Compound	Symmetry	Method	Conduction-band effective mass [m_0]
K3Sr2AmO6	C2/m, #12	DFT (r2SCAN)	6.80
Cm2O2(SO4)	C2/c, #15	DFT (r2SCAN)	8.20
Cs3Tm11Te18	C2/m	r²SCAN+rVV10	0.48
Ag4P3Se4	P-1	DFT (r2SCAN)	0.49
Tl2TiCl6	Fm-3m	r²SCAN+rVV10	2.10
LiAgPa2O6	R3, #146	DFT (r2SCAN)	2.90
Ca2LaRuO6	P-1, #2	DFT (r2SCAN)	2.00
Co(SO4)2	C2/m, #12	r²SCAN+U+rVV10	17.00
cattiite (Mg3(PO4)2·22H2O)	-	r²SCAN+rVV10	0.52
Ba4Mg3H14	P-62m	DFT (r2SCAN)	0.91
Ba3Sc2O5S	P4/mmm, #123	DFT (r2SCAN)	0.65
T′-La2PdO4	-	HSE06 with spin–orbit coupling	0.25
TlPdI2Br6	P1, #1	r²SCAN+rVV10	1.70
Tl4Zn3F10	I4/mmm	DFT (r2SCAN)	0.76
CdSeCl	P2/m, #10	r²SCAN+rVV10	0.46
Nb(AsF6)F4	P-1, #2	r²SCAN+rVV10	11.00